Computed values

[r2SCAN+D3(BJ)] C9H8BrNS (P-1) (remark: doubtful: it includes the strain energy of another functional's geometry): energy of formation = 0.01 eV per atom
[r2SCAN] Cu4Pt3 (R3m), +2% biaxial strain parallel to (0001), zero out-of-plane strain: mean distance to the nearest neighbour = 2.600 Å, shortest distance from Pt to its first shell of neighbours = 2.645 Å, longest distance from Pt to its first shell of neighbours = 2.917 Å
[SevenNet-l3i5 (machine-learned potential)] BiYSr2O2Te3 (Cm): volume = 28.5 Å³ per atom
[HSE06] Mn3Ir4Ga (Pmmm), -2.4% biaxial strain in the (001) plane: net moment = 1.42 μB per atom